{"formula": "clean (0001) surface of ruthenium", "case": "S atom (bonded to 3 O and C) of intact adsorbed MeSO3H, at a coverage of 0.99/nm²", "xc": "RPBE ΔSCF on r2SCAN+rVV10 geometries", "remark": "its lab check passed, but had no case like this; at best metastable, as a reacted form is lower", "binding energy E_b of the sulfur 2p3/2 level with respect to the Fermi energy after calibration to one experimental line [eV]": 168.93}